First-principles data

Crystal & Symmetry & Case & Functional & Maximum long-time d-shell magnetic moment in the paramagnetic phase [μ_B] & Largest instantaneous d-electron local moment [μ_B] & Quasi-particle mass in units of the bare band mass \\
\hline
TiCr3C2N2 & C2/m & lattice parameters set to HfCr3C2N2 values & PBEsol+DMFT & 0.530 & 1.990 & 1.595 \\